Simulation summary

| Crystal | System | Functional | Remark | Net Ru growth per cycle (100 °C) [atoms/nm²] |
|---|---|---|---|---|
| thermal ALD of Ru on Ru(10-15) from Ru(acac)2(CO)2, then O2, then H2 | doses: 10 Pa for 2 s then 100 Pa for 10 s then 100 Pa for 10 s, with 5 s purges, acac: acetylacetonate | a mean-field microkinetic model on rev-vdW-DF2 (worse than guessing on published processes) | this model missed its lab check; every site acts as a step edge in the model; the model has no sink for the precursor's carbon, so any that stays limits growth; no growth of Ru; that may be false, as this functional puts deposition too far uphill; not yet steady | 0.022 |